Computed values

| crystal | system | method | remark | result |
|---|---|---|---|---|
| α-cristobalite SiO2(101) with 4.9 single silanols per nm² | band of the Si-H stretch of SiH3 bonded to O (2 modes per cell) at the reacting site after the step Hf-O-H* + SiH3(NiPr2) → Hf-O-SiH3* + HNiPr2 (earlier: HfCl4 binds at O-H and loses Cl as HCl, then H2O replaces the grafted group's Cl with OH, releasing HCl (three times)), 1.6 nm² cell | rev-vdW-DF2 | such values missed their lab check in r2SCAN+rVV10; the product may have lower forms | harmonic vibrational frequency (intensity-weighted average) 2157 cm^-1 |
| clean Si(001)-2×1 | gain peak (mostly the Si-H stretch of SiH bonded to three Si) in the infrared difference spectrum (after less before, reacting groups only, field normal to the surface, 20 cm-1 line width) of the step SiH2Cl2(g) → SiHCl2* + H* (at the two atoms of one dimer (bare Si and bare Si)), 2.4 nm² cell | r2SCAN+rVV10 | the product may have lower forms | harmonic frequency 2164 cm^-1 |
| (0001) face of beta-Si3N4 carrying 6.0 NH2 sites and 6.0 NH sites per nm² | band of the skeletal bend at CH bonded to two C and Hf (mixed with the bend of CH bonded to two C and Hf; 2 modes per cell) at the reacting site after the step N-H* + Hf(MeCp)2Me(OMe) → N-Hf(MeCp)2(OMe)* + CH4, supercell cross-section 1.5 nm² | r2SCAN+rVV10 | such values missed their lab check in r2SCAN+rVV10; the product may have lower forms | harmonic vibrational frequency (intensity-weighted average) 868 cm^-1 |